formula; symmetry; case; method; result
CaCe₃Se₄; Cmmm, #65; -; HSE; net moment 0.39 μB/atom
HfFeIr₂Co₂Ga₂; P4̄m2, #115; -; GGA-PBEsol; calculated band gap 0.00 eV
MnFe₃Co₃Pt; Pmm2, #25; periodic 1/1 multilayer; PBEsol+DMFT; "largest lasting moment of a d shell in the paramagnet 2.815 μB; largest instantaneous moment of a d shell 3.194 μB"
RhPt₂AlGa; Cmmm, #65; periodic 2/2 multilayer; r²SCAN; "density 13.40 g/cm³; mean distance to the nearest neighbour 2.556 Å; lattice constant a 2.931 Å; lattice constant b 16.81 Å; lattice constant c 11.86 Å; mean distance from Al to its 13 nearest neighbours 2.719 Å"